Rb5OBrCl2 [Immm] by r2SCAN+SOC → valence spin splitting 0.00 meV, valence spin splitting coefficient α 0.00 eV Å, conduction spin splitting 0.00 meV, conduction spin splitting coefficient α 0.00 eV Å
CuGe12Si16P3 [P1] by r2SCAN+SOC → valence spin splitting 0.00 meV, valence spin splitting coefficient α 0.25 eV Å, conduction spin splitting 0.00 meV
CsBe2SbCl8 [R-3] by r2SCAN+SOC → valence spin splitting 0.00 meV, valence spin splitting coefficient α 0.00 eV Å, conduction spin splitting 0.00 meV, conduction spin splitting coefficient α 0.00 eV Å
KAcPdO3 [C2/m] by r2SCAN+SOC → valence spin splitting 0.00 meV, valence spin splitting coefficient α 0.00 eV Å, conduction spin splitting 0.00 meV, conduction spin splitting coefficient α 0.00 eV Å
Ba2SrBi6Ta6O27 [Immm] by r2SCAN+SOC → valence spin splitting 0.00 meV, valence spin splitting coefficient α 0.00 eV Å, conduction spin splitting 0.00 meV, conduction spin splitting coefficient α 0.00 eV Å
Lu(SeO3)F [P21/c] by r2SCAN+SOC → valence spin splitting 0.00 meV, valence spin splitting coefficient α 0.00 eV Å, conduction spin splitting 0.00 meV, conduction spin splitting coefficient α 0.00 eV Å
Sr2Ge2S5 [P21/c] by r2SCAN+SOC → valence spin splitting 0.00 meV, valence spin splitting coefficient α 0.00 eV Å, conduction spin splitting 0.00 meV, conduction spin splitting coefficient α 0.00 eV Å
C15H13ClN2O2 [P-1] by r2SCAN+SOC → valence spin splitting 0.00 meV, valence spin splitting coefficient α 0.00 eV Å, conduction spin splitting 0.00 meV, conduction spin splitting coefficient α 0.00 eV Å
NaBaBSe3 [C2/m] by r2SCAN+SOC → valence spin splitting 0.00 meV, valence spin splitting coefficient α 0.00 eV Å, conduction spin splitting 0.00 meV, conduction spin splitting coefficient α 0.00 eV Å
Ba4SnI4 [C2/m] by r2SCAN+SOC → valence spin splitting 0.00 meV, valence spin splitting coefficient α 0.00 eV Å, conduction spin splitting 0.00 meV, conduction spin splitting coefficient α 0.00 eV Å
Ag2SiTeS4 [P1] by r2SCAN+SOC → valence spin splitting 50 meV, conduction spin splitting 250 meV
FrPd2O3 [R-3m] by r2SCAN+SOC → valence spin splitting 0.00 meV, valence spin splitting coefficient α 0.00 eV Å, conduction spin splitting 0.00 meV, conduction spin splitting coefficient α 0.00 eV Å
CsRbSbF5 [Cmcm] by r2SCAN+SOC → valence spin splitting 0.00 meV, valence spin splitting coefficient α 0.00 eV Å, conduction spin splitting 0.00 meV, conduction spin splitting coefficient α 0.00 eV Å
CsMgPdF5 [Imma] by r2SCAN+SOC → valence spin splitting 0.00 meV, valence spin splitting coefficient α 0.00 eV Å, conduction spin splitting 0.00 meV, conduction spin splitting coefficient α 0.00 eV Å
Cs2LiScI6 [P-3m1] by r2SCAN+SOC → valence spin splitting 0.00 meV, valence spin splitting coefficient α 0.00 eV Å, conduction spin splitting 0.00 meV, conduction spin splitting coefficient α 0.00 eV Å
RbLiAc2S4 [Cmcm] by r2SCAN+SOC → valence spin splitting 0.00 meV, valence spin splitting coefficient α 0.00 eV Å, conduction spin splitting 0.00 meV, conduction spin splitting coefficient α 0.00 eV Å
SrPbSiS4 [P21/m] by r2SCAN+SOC → valence spin splitting 0.00 meV, valence spin splitting coefficient α 0.00 eV Å, conduction spin splitting 0.00 meV, conduction spin splitting coefficient α 0.00 eV Å
C32H18F4 [P-1] by r2SCAN+SOC → valence spin splitting 0.00 meV, valence spin splitting coefficient α 0.00 eV Å, conduction spin splitting 0.00 meV, conduction spin splitting coefficient α 0.00 eV Å
TlZnInF6 [Imma] by r2SCAN+SOC → valence spin splitting 0.00 meV, valence spin splitting coefficient α 0.00 eV Å, conduction spin splitting 0.00 meV, conduction spin splitting coefficient α 0.00 eV Å
C9H17NO2 [P-1] by r2SCAN+SOC → valence spin splitting 0.00 meV, valence spin splitting coefficient α 0.00 eV Å, conduction spin splitting 0.00 meV, conduction spin splitting coefficient α 0.00 eV Å
K2HfCl8 [C2/m] by r2SCAN+SOC → valence spin splitting 0.00 meV, valence spin splitting coefficient α 0.00 eV Å, conduction spin splitting 0.00 meV, conduction spin splitting coefficient α 0.00 eV Å
Pb3Sb8S15 [C2/c] by r2SCAN+SOC → valence spin splitting 0.00 meV, valence spin splitting coefficient α 0.00 eV Å, conduction spin splitting 0.00 meV, conduction spin splitting coefficient α 0.00 eV Å
BaBe2(BO3)F3 [P63] by r2SCAN+SOC → valence spin splitting 0.00 meV, conduction spin splitting 0.00 meV
Ca2InF7 [P21/c] by r2SCAN+SOC → valence spin splitting 0.00 meV, valence spin splitting coefficient α 0.00 eV Å, conduction spin splitting 0.00 meV, conduction spin splitting coefficient α 0.00 eV Å